1. cubic SnMn4N4 in P-43m, No. 215: PBEsol (remark: doubtful) formation energy 0.0 eV/atom
2. trigonal Ga5InN6 in P3m1, No. 156: LDA (remark: doubtful: it includes the strain energy of another functional's geometry) formation energy -0.6 eV/atom